At the LDA level, Al4 Ga1 In1 N6 [P3m1, trigonal] ((10-10) plane strained biaxially by +1%) shows a direction-averaged hole mass mh (harmonic mean) of 0.754 m_e, a strain energy per atom of 2.553 meV atom⁻¹ and an average in-plane stress (σxx + σyy)/2 (tensile > 0) of 3.786 GPa.
At the GGA-PBE level, IrAl2 [P4/mmm] shows a lowest optical phonon frequency at Γ (imaginary shown as negative) of 185.9 cm⁻¹.
At the rev-vdW-DF2 level, RhCo [P-6m2] (+3% biaxial strain in the (0001) plane, other dimensions held) shows a net magnetic moment μ of 1.26 μB per atom.
According to r²SCAN, Mn1 N2 Na2 [P-3m1, trigonal] has a mean density of states in a window of roughly ±0.2 eV centred on EF of 0.256 states/eV per atom, a spin polarization near the Fermi level of 32.10 % and a maximum site-projected spin moment of 2.717 μ_B.
According to GGA-PBE, TiCoNiSi6 [Imm2] has a mean density of states in a window of roughly ±0.2 eV centred on EF of 0.476 states/eV per atom.
According to GGA-PBE, a two-dimensional crystal of As4 I3 P3 (remark: doubtful) has an ionization potential (IP) of 5.33 eV.
At the PBE+D3 level, Bi1 Sb3 Te6 [R3m, rhombohedral] shows an E_f of -0.16 eV per atom.
According to GW (G0W0 from PBE), stishovite-type BeF2 has a computed E_gap of 12.81 eV.
According to r²SCAN, Co1 Mn1 Ni6 [P4/mmm, tetragonal] has a mean density of states in a window of roughly ±0.2 eV centred on EF of 0.688 states/eV per atom, a spin polarization near the Fermi level of -56.30 % and a maximum site-projected spin moment of 3.612 μ_B.
At the GGA-PBEsol level, ZrTiSi2 [Pmmn] shows a unit cell dimension a of 3.674 Å, a cell parameter along the b axis of 7.452 Å, a cell length c of 4.732 Å, a ρ of 5.005 g/cm3, a mean distance to the closest neighbouring atom of 2.607 Å and a minimum first-shell coordination distance d_min of Zr of 2.744 Å.
At the GGA-PBE level, Hf1 O6 Sr2 Ti1 [P4/mmm, tetragonal] (at 10 gigapascals) shows a unit cell dimension a of 3.991 Å, a cell length c of 7.912 Å, a ρ of 6.557 g/cm3, a mean distance to the closest neighbouring atom of 2.116 Å, a minimum first-shell coordination distance d_min of Hf of 1.995 Å and a d_max from Hf to its first coordination shell of 2.058 Å.
According to r2SCAN+D3(BJ), Ga1 In1 Te2 [C2/m, monoclinic] has a computed E_gap of 0.00 eV.
At the GGA-PBE level, zinc-blende FeN [F-43m, cubic] (ε_biax = +2.4% in the (001) plane, all other strains zero) shows a mean density of states in a window of roughly ±0.2 eV centred on EF of 0.706 states/eV per atom, a ⟨vF⟩ of 3.413 10⁵ m/s, a strain energy per atom of 18.39 meV atom⁻¹ and an average in-plane stress (σxx + σyy)/2 (tensile > 0) of 12.39 GPa.
At the GGA-PBEsol level, Bi1 Ga1 Ni2 [Pmn21, orthorhombic] (-0.75% strain applied along the [001] axis) shows a mean density of states in a window of roughly ±0.2 eV centred on EF of 0.612 states/eV per atom.
According to HSE06, As6 Ge1 Mg3 Si2 [P31m, trigonal] has a computed E_gap of 0.00 eV.
According to GGA-PBEsol, Co3 Ru1 [P-6m2, hexagonal] (at 20 gigapascals) has a unit cell dimension a of 2.500 Å, a cell length c of 7.756 Å, a ρ of 10.99 g/cm3, a mean distance to the closest neighbouring atom of 2.392 Å and a ⟨dNN⟩ (Ru site, 12-fold coordination) of 2.485 Å.